Calculated properties

Crystal; Space group; Case; Functional; Remark; Result
Co2Be(203) slab; Pnma; -; r2SCAN; -; surface energy per unit area 2.34 J m⁻²
Li2Mn4FeAlO8; Cc; -; r²SCAN+U; -; E_form -2.21 eV atom⁻¹
pyrochlore Bi2Tc2O7; -; -; HSE06; -; calculated VBM–CBM gap 2.15 eV
Zr3Ti2Mn3; P6mm; -; r2SCAN; the magnetic order is undecided; "max. atomic moment 3.15 μB; magnetic polarization J 0.07 T; Fermi-level spin polarization magnitude 6 %; magnetic energy difference ΔE = E_other − EFM (lowest-energy other order) -139 meV per magnetic atom"
FeS; P321; -; r2SCAN; -; "elastic shear modulus 34 GPa; tensile modulus 90 GPa"
Sr2Al2Se5; Pbca; -; r2SCAN; -; total magnetic moment per atom 0.00 μB/atom
NbMn; Pm-3m; double counting: fixed, bands: r2scan, kelvin: 600; r²SCAN+DMFT at 600 K with a fixed double counting, paramagnetic; -; "DMFT gap in the paramagnetic phase 0.0 eV; mass renormalisation factor within DMFT 1.16; Sommerfeld coefficient γ per formula unit from DMFT 1.7 mJ/(mol K²); largest PM-state long-lived site magnetic moment along one axis calculated with DMFT 0.07 μB; largest instantaneous local magnetic moment along one axis from DMFT 1.72 μB"
CaMoFe; Cmcm; -; r2SCAN; -; "ρ 4.53 g/cm³; energy above the convex hull of competing phases 149 meV/atom; atomisation energy per atom 3.98 eV atom⁻¹; DOS at the Fermi level 0.62 per eV per atom"
Sc3Ge2; P63mc; -; r2SCAN; -; E_form -0.89 eV atom⁻¹
Hf2V5Ni3; P4/mmm; -; r2SCAN; -; "ρ 9.25 g/cm³; energy above the convex hull of competing phases 95 meV/atom; atomisation energy per atom 5.18 eV atom⁻¹; DOS at the Fermi level 0.96 per eV per atom"
Ca6Ti5VN12; Pmm2; -; r2SCAN; -; "ρ 3.66 g/cm³; energy above the convex hull of competing phases 26 meV/atom; atomisation energy per atom 5.67 eV atom⁻¹; DOS at the Fermi level 0.07 per eV per atom"
Lu2RuO5; C2/c; -; r2SCAN; -; "ρ 8.99 g/cm³; energy above the convex hull of competing phases 88 meV/atom; atomisation energy per atom 6.43 eV atom⁻¹"
BaMg2P2; Pnma; -; HSEsol; -; calculated VBM–CBM gap 1.77 eV
BaMnNbO5; P-1; -; r²SCAN+U; the magnetic order is undecided; total magnetic moment per atom 0.25 μB/atom
ErNi2ScO5; P-1; -; r²SCAN+U; -; "ρ 7.12 g/cm³; energy above the convex hull of competing phases 35 meV/atom"
MgScHfTiO6; R3; -; HSE06; -; calculated VBM–CBM gap 2.51 eV